Calculated properties

TmNi2Ge2 (103) surface (space group I4/mmm, no. 139); RPBE; RPBE molecular adsorption energy of CO2 -0.70 eV
ErAsTe (space group Pnma), (101) surface; RPBE; RPBE molecular adsorption energy of CO2 -0.17 eV